We ran HSE06 on a pair made of O at the N position and a H interstitial in h-BN (at the measured lattice, charge +1, spin 1/2, about Cs symmetry, nucleus: B with 1 H at 1.35 Å, 2 N at 1.45 Å and 1 O at 1.55 Å, 1.35 Å from the atom with the most spin) and found that its boron-11 quadrupole coupling constant (QCC) is -2.16 MHz, its electric field gradient asymmetry parameter is 0.68, its spin-up minus spin-down electron count in the atom's Voronoi cell is 0.053 electrons, its s-orbital spin population in the atom's PAW sphere is 0.004 electrons and its p-orbital spin population in the atom's PAW sphere is 0.063 electrons.